Calculated properties

With HSE06 on r²SCAN geometries, we obtain for an In atom (bonded to 5 O; 3.51 Å from the defect) at an O vacancy holding one H (charge -1; as H on metal; the missing O was bonded to 4 In; nearest metals In at 1.7 Å, In at 1.9 Å, In at 2.6 Å, In at 2.6 Å and In at 4.0 Å) in amorphous 10:1:1 indium-gallium-zinc oxide (remark: such values missed their lab check, which had only other elements; a learned potential made the glass; it may ionize in a larger cell; metals trap two of the electrons, and in HSE06 such forms are almost never as stable as charge +1) a QCC C_Q for In-115 of 332 MHz.

Calculations on an In atom (with a share of the trapped electrons; neighbours O at 2.11, 2.13, 2.24 and 2.34 Å; nearest metal Ga at 2.64 Å; 2.55 Å from the defect) at interstitial H (charge -1; as a hydroxyl; nearest metals In at 2.5 Å, Ga at 2.6 Å, In at 2.6 Å, In at 2.7 Å and In at 3.3 Å) in amorphous In-Ga mixed oxide with a molar In-to-Ga ratio of 2:1 with LAK on r²SCAN geometries (remark: such values missed their lab check, which had only other elements; a learned potential made the glass; metals trap two of the electrons, and in HSE06 such forms are almost never as stable as charge +1) yield a QCC C_Q for In-115 of -246 MHz and a quadrupolar asymmetry parameter ηQ of 0.36.

With r2SCAN meta-GGA, we obtain for an In atom (bonded to 6 O; 2.48 Å from the defect) at interstitial H (charge -1; as a hydroxyl; nearest metals In at 2.5 Å, In at 2.6 Å, In at 2.7 Å, In at 2.8 Å and In at 2.9 Å) in In2O3 with an amorphous structure (remark: such values missed their lab check, which had only other elements; a learned potential made the glass; it may ionize in a larger cell; metals trap two of the electrons, and in HSE06 such forms are almost never as stable as charge +1; includes a lasting rearrangement of the glass) a QCC C_Q for In-115 of 130 MHz and a quadrupolar asymmetry parameter ηQ of 0.56.

Calculations on an In atom (bonded to 6 O; 3.72 Å from the defect) at an O vacancy holding one H (charge +1; as H on metal; the missing O was bonded to 2 In and 2 Ga; nearest metals Ga at 1.9 Å, In at 2.3 Å, Ga at 2.5 Å, In at 2.8 Å and Ga at 3.6 Å) in amorphous 2:3:1 indium-gallium-zinc oxide with LAK on r²SCAN geometries (remark: such values missed their lab check, which had only other elements; a learned potential made the glass) yield a QCC C_Q for In-115 of -263 MHz.

Calculations on an In atom (bonded to 6 O; 2.94 Å from the defect) at two interstitial H from a split H2 (charge 0; as one H on metal and a hydroxyl; the metals nearest to either H are Zn at 1.7 Å, In at 2.1 Å, In at 2.6 Å, In at 2.8 Å and In at 2.9 Å) in amorphous In-Zn oxide (In:Zn = 2:1) with r2SCAN meta-GGA (remark: such values missed their lab check, which had only other elements; a learned potential made the glass) yield a QCC C_Q for In-115 of -316 MHz and a quadrupolar asymmetry parameter ηQ of 0.56.

Calculations on an In atom (with a share of the trapped electrons; neighbours O at 2.20, 2.26, 2.28 and 2.36 Å; nearest metal In at 2.95 Å; 1.86 Å from the defect) at an O vacancy holding one H (charge -1; as H on metal; the missing O was bonded to 1 In, 1 Ga and 1 Zn; nearest metals In at 1.9 Å, Ga at 2.0 Å, Zn at 2.4 Å, In at 2.5 Å and Ga at 3.0 Å) in amorphous 3:2:1 indium-gallium-zinc oxide with HSE06 on r²SCAN geometries (remark: such values missed their lab check, which had only other elements; a learned potential made the glass; it may ionize in a larger cell; metals trap two of the electrons, and in HSE06 such forms are almost never as stable as charge +1; includes a lasting rearrangement of the glass; the sign means little, as η is near 1) yield a QCC C_Q for In-115 of -236 MHz and a quadrupolar asymmetry parameter ηQ of 0.96.

Calculations on an In atom (bonded to 4 O; to 5 O without the defect; 2.29 Å from the defect) at an O vacancy (charge 0; the missing O was bonded to 2 In and 1 Ga; nearest metals In at 1.6 Å, Ga at 1.6 Å, In at 2.3 Å, In at 3.2 Å and Ga at 3.5 Å) in amorphous In-Ga mixed oxide with a molar In-to-Ga ratio of 3:1 with LAK on r²SCAN geometries (remark: such values missed their lab check, which had only other elements; a learned potential made the glass) yield a QCC C_Q for In-115 of -361 MHz.

With LAK on r²SCAN geometries, we obtain for an In atom (bonded to 5 O at 2.07 to 2.23 Å) in amorphous In-Ga oxide (In:Ga = 1:2) (defect-free, quenched sample 4) (remark: such values missed their lab check, which had only other elements; a learned potential made the glass) a QCC C_Q for In-115 of -203 MHz.

Calculations on an In atom (bonded to 4 O; to 5 O without the defect; 2.57 Å from the defect) at an O vacancy (charge 0; the missing O was bonded to 1 In and 3 Zn; nearest metals Zn at 1.7 Å, Zn at 1.9 Å, Zn at 2.0 Å, In at 2.6 Å and Zn at 3.1 Å) in amorphous In-Zn mixed oxide with a molar In-to-Zn ratio of 1:5 with r2SCAN meta-GGA (remark: such values missed their lab check, which had only other elements; a learned potential made the glass; it may ionize in a larger cell) yield a QCC C_Q for In-115 of 320 MHz and a quadrupolar asymmetry parameter ηQ of 0.61.

Calculations on an In atom (bonded to 6 O at 2.06 to 2.54 Å) in amorphous 2:1:3 indium-gallium-zinc oxide (quenched sample no. 3, free of defects) with r²SCAN with semicore states (remark: such values missed their lab check, which had only other elements; a learned potential made the glass) yield a QCC C_Q for In-115 of 374 MHz.

With r2SCAN meta-GGA, we obtain for an In atom (bonded to 4 O; to 5 O without the defect; 3.77 Å from the defect) at an O vacancy with one H 3.2 Å away (charge -1; as H on metal; the missing O was bonded to 2 In, 1 Ga and 1 Zn; the metals nearest to the vacant site are Ga at 1.5 Å, In at 1.9 Å, In at 2.1 Å, Ga at 3.7 Å and In at 3.8 Å) in amorphous In-Ga-Zn oxide (In:Ga:Zn = 4:1:1) (remark: such values missed their lab check, which had only other elements; a learned potential made the glass; it may ionize in a larger cell; metals trap two of the electrons, and in HSE06 such forms are almost never as stable as charge +1; includes a lasting rearrangement of the glass) a QCC C_Q for In-115 of -425 MHz and a quadrupolar asymmetry parameter ηQ of 0.41.